Calculated properties

With HSE06, we obtain for Hf9Co11 (#87) (remark: doubtful: it includes the strain energy of another functional's geometry) a heat of formation of 0.0 eV/atom.